Simulation summary

sulfur (112̄0) (space group Pm3̄m), 8.9 Å film | PBEsol | calculated band-gap energy: 0.00 eV; vs measured: bulk S (Fddd): band gap = 2.6 eV (300 K)
ordered Ga₀.₅Al₀.₅N (112̄0) (space group P3m1), 9.5 Å film | PBE | surface energy γ: 1.90 J/m²
D023 zirconium trialuminide (100) (space group I4/mmm), 10.0 Å film | PBEsol | surface energy γ: 1.86 J/m²
lautite (CuAsS) (space group Pnma), Ge substituting for As, 1 in 8 | r2SCAN | DOS within ~0.4 eV of EF: 0.186 states/eV per atom
ordered GeSe₀.₅S₀.₅, two-dimensional crystal | LDA | highest Γ-point phonon frequency of the simulation cell: 314.9 cm^-1 | alloy formation energy referenced to the corresponding GeSe and GeS sheets: 7.146 meV per atom
ordered In₀.₅Ga₀.₅Te (112̄0) (space group R3̄m), 6.4 Å film | PBE | DOS within ~0.2 eV of EF: 0.274 states/eV per atom
2H-MoS2 (space group P63/mmc), Fe substituting for Mo, 1 in 8 | PBE+D3(BJ) | net spin magnetization integrated over the cell: 2.005 μ_B | maximum site-projected spin moment: 1.754 μ_B
HfSSe (space group P3m1), sheet, 4 layers | MACE-MPA-0+D3(BJ) (machine-learned potential) | cleavage energy: 0.44 J/m²